DFT results

formula & system & method & remark & result \\
\hline
free-standing (100) slab of monoclinic (P21/c) ZrO2 with 6 cation layers & with 2 NH3 taken up on each face per 28 Å² cell & HSE06 on r²SCAN+rVV10 geometries & not checked against measurements; sensitive to the arrangement of H; the k-mesh can miss a band edge & electron affinity E_vac − EC (bulk EC, avg. of both faces) -0.08 eV \\
free-standing (011) slab of monoclinic (P21/c) HfO2 with 8 cation layers & with 1 × (O replaced by 2 F) on each face per 37 Å² cell & one-shot HSE06 on r²SCAN+rVV10 orbitals and geometries & not checked against measurements; the k-mesh can miss a band edge & electron affinity E_vac − EC (bulk EC, avg. of both faces) 3.29 eV \\
a free-standing (011) film of 8 cation layers cut from monoclinic (P21/c) Hf0.5Zr0.5O2 & Hf and Zr in alternate planes, with 3 × (O replaced by NH) on each face per 38 Å² cell & r²SCAN+rVV10 & not checked against measurements; sensitive to the arrangement of H; the k-mesh can miss a band edge & electron affinity from the bulk band edge for the surface with the higher vacuum level 1.38 eV; electron affinity (EA) based on the bulk conduction band edge, on the side where the vacuum level is lower 1.35 eV \\